{"formula": "amorphous InGaZnO4 of low density (5.53 g/cm³)", "case": "O vacancy holding one H (charge 0; as H on metal; the missing O was bonded to 3 In and 1 Ga; nearest metals In at 1.9 Å, Zn at 2.1 Å, In at 2.3 Å, Ga at 3.0 Å and Ga at 3.5 Å)", "xc": "hybrid DFT (HSE06)", "remark": "not checked against measurements; a learned potential made the glass", "energy relative to the mean of the two neighbouring charge states (positive if this form is never stable) [eV]": 1.40}